Simulation summary

Rh₂Sn (001) (Pnma), thickness t = 16.0 Å | HSE06 hybrid DFT (remark: doubtful: it includes the strain energy of another functional's geometry) | surface energy: 1.73 J/m²
RbGeVCl₆ (112̄0) (P312), thickness t = 6.5 Å | DFT (PBEsol) | ionization potential: 5.21 eV